Calculated properties

With PET-OMat-S (machine-learned potential), we obtain for RuWCN (space group P-6m2) a heat of formation of 0.3 eV atom⁻¹. With HSE06@PBE, we obtain for In2Ga6Se5S3 (space group P3m1) (+1.6% uniaxial strain along [11-20]) a calculated lowest direct bandgap of 1.334 eV.